DFT results

At the DFT (r2SCAN) level, the La<sub>Hf</sub>–Y<sub>Hf</sub> complex in ordered Hf<sub>0.5</sub>Zr<sub>0.5</sub>O<sub>2</sub> (space group Pc, no. 7) (ordered arrangement of the alloy atoms) (remark: the host may rearrange around La_Hf–Y_Hf(+2); the host may rearrange around La_Hf–Y_Hf(+1)) shows a (+1/+2) charge transition level above the VBM of -0.22 eV.
According to r2SCAN+rVV10 with HSE06 band edges, N on S's site in LaSbS2Br2 (space group P21/c) (site 4e at 0.16 0.67 0.8) has a (0/+1) charge transition level above the VBM of 0.68 eV, a (0/+1) charge transition level below the CBM of 2.30 eV, a (−1/0) charge transition level above the VBM of 0.69 eV and a (−1/0) charge transition level below the CBM of 2.29 eV.
According to hybrid DFT (HSE06), Si<sub>Ga</sub> in Al<sub>2</sub>As<sub>2</sub>Ga<sub>2</sub>O<sub>9</sub> (space group Pbam, no. 55) has a (0/+1) charge transition level above the VBM of 3.95 eV, a (0/+1) charge transition level below the CBM of 1.05 eV, a (−1/0) charge transition level above the VBM of 3.97 eV and a (−1/0) charge transition level below the CBM of 1.03 eV.
According to PBE0, the Ti<sub>Hf</sub>–V<sub>Hf</sub> complex in ferroelectric orthorhombic HfO<sub>2</sub> (remark: Ti_Hf–v_Hf(-4) may not be converged; Ti_Hf–v_Hf can rearrange into a lower defect) has a (−4/−2) charge transition level above the VBM of 2.36 eV.